{"compound": "ordered In0.5Ga0.5AlO3", "space_group": "R3", "system": "V_Ga^0, pure-element reservoirs, 40-atom supercell", "method": "PET-OMat-S+D3(BJ) (machine-learned potential)", "defect formation energy [eV]": 8.38}
{"compound": "SnGeSb2Te5", "space_group": "Cm", "system": "V_Sb^0 (site 1 of 2), pure-element reservoirs, 36-atom supercell", "method": "PBE", "defect formation energy [eV]": 1.02}
{"compound": "zinc-blende GaSb", "space_group": "F-43m", "system": "neutral Ga interstitial, 32-atom cell, Sb-rich", "method": "PBE+D3(BJ)", "remark": "doubtful: it includes the strain energy of another functional's geometry", "defect formation energy [eV]": 1.33}
{"compound": "ordered NaAgSe0.25S0.25Te0.5", "space_group": "I4mm", "system": "Se_Ag^0, pure-element reservoirs, 24-atom supercell", "method": "LAK", "remark": "doubtful: it includes the strain energy of another functional's geometry", "defect formation energy [eV]": 1.25}
{"compound": "In7P2As5", "space_group": "R3m", "system": "V_As^0 (site 2 of 5), pure-element reservoirs, 42-atom supercell", "method": "MACE-MPA-0 (machine-learned potential)", "defect formation energy [eV]": 1.98}
{"compound": "Al2SeS", "space_group": "P-6m2", "system": "neutral S vacancy, under +1.5% of biaxial strain in the (0001) plane (on the ordered crystal's own axes), 32-atom cell, from the pure elements", "method": "PBE+D3(BJ)", "defect formation energy [eV]": 4.05}
{"compound": "ordered WS1.5Se0.5", "space_group": "P-6m2", "system": "V_S^0 (site 3 of 3), pure-element reservoirs, 36-atom supercell", "method": "PBE+D3(BJ)", "defect formation energy [eV]": 3.54}
{"compound": "ordered Hf0.25Zr0.25Ti0.5O2", "space_group": "Pm", "system": "Zr_Ti^0 (site 1 of 2), pure-element reservoirs, 24-atom supercell", "method": "WC", "remark": "doubtful: it includes the strain energy of another functional's geometry", "defect formation energy [eV]": -0.86}
{"compound": "CoNiSi2", "space_group": "P2_1", "system": "Ni_Co^0, pure-element reservoirs, 32-atom supercell", "method": "r²SCAN", "remark": "doubtful: it includes the strain energy of another functional's geometry", "defect formation energy [eV]": 0.15}
{"compound": "ordered Mg0.2Zn0.8O", "space_group": "R3m", "system": "V_O^0 (site 2 of 5), pure-element reservoirs, 30-atom supercell", "method": "MACE-MPA-0+D3(BJ) (machine-learned potential)", "defect formation energy [eV]": 4.93}
{"compound": "TiSi2-type RuAl2", "system": "V_Al^0, 24-atom supercell, Ru-rich conditions", "method": "SevenNet-0 (machine-learned potential)", "defect formation energy [eV]": 0.51}
{"compound": "BiSbSeTe2", "space_group": "P1", "system": "neutral Se vacancy (next to 2 Bi and 1 Sb), 30-atom cell, from the pure elements", "method": "PET-OMat-S+D3(BJ) (machine-learned potential)", "defect formation energy [eV]": 1.68}
{"compound": "orthorhombic PtSi", "space_group": "Pnma", "system": "neutral Pt vacancy, 32-atom cell, Pt-rich", "method": "PET-MAD-S 1.6 (machine-learned potential)", "defect formation energy [eV]": 2.00}
{"compound": "Ti4Nb3Al9", "space_group": "P4/mmm", "system": "Al_Ti^0 (site 3 of 3), pure-element reservoirs, 32-atom supercell", "method": "PET-OMAD-S (machine-learned potential)", "defect formation energy [eV]": 0.64}
{"compound": "ordered W0.5Mo0.5SeTe", "space_group": "P-6m2", "system": "W_Mo^0, pure-element reservoirs, 24-atom supercell", "method": "rVV10", "defect formation energy [eV]": 0.61}
{"compound": "Mg6GaSb", "space_group": "Pmm2", "system": "V_Mg^0 (site 4 of 4), pure-element reservoirs, 32-atom supercell", "method": "r²SCAN", "remark": "doubtful", "defect formation energy [eV]": 0.23}
{"compound": "Sn2S3Te", "space_group": "P3m1", "system": "neutral S-on-Sn antisite (next to 6 S), 24-atom cell, from the pure elements", "method": "PBE+D3", "defect formation energy [eV]": 2.59}
{"compound": "InAlO3", "space_group": "R32", "system": "V_Al^0, pure-element reservoirs, 40-atom supercell", "method": "PBEsol+D3", "remark": "doubtful: it includes the strain energy of another functional's geometry", "defect formation energy [eV]": 11.92}
{"compound": "GaAl3N4", "space_group": "P3m1", "system": "neutral Ga interstitial, 32-atom cell, from the pure elements", "method": "optB88-vdW", "remark": "doubtful: it includes the strain energy of another functional's geometry", "defect formation energy [eV]": 10.30}
{"compound": "HfPtS4", "space_group": "C2/m", "system": "V_Pt^0, pure-element reservoirs, 36-atom supercell", "method": "r2SCAN+D3(BJ)", "defect formation energy [eV]": 4.80}
{"compound": "ZnGeCl6", "system": "Ge_Zn^0 in a sheet, pure-element reservoirs, 32-atom supercell", "method": "PET-OMat-S (machine-learned potential)", "defect formation energy [eV]": 1.07}
{"compound": "In2AlP3", "space_group": "P3m1", "system": "neutral In vacancy (site 1 of 2), 24-atom cell, from the pure elements", "method": "MACE-MPA-0 (machine-learned potential)", "defect formation energy [eV]": 2.99}
{"compound": "Hf3Nb5N8", "space_group": "Pmm2", "system": "neutral N vacancy (site 3 of 4), 32-atom cell, from the pure elements", "method": "r²SCAN", "remark": "doubtful: it includes the strain energy of another functional's geometry", "defect formation energy [eV]": 3.25}
{"compound": "Ta4CN", "space_group": "P-3m1", "system": "neutral C vacancy, 24-atom cell, from the pure elements", "method": "PBEsol", "defect formation energy [eV]": 3.05}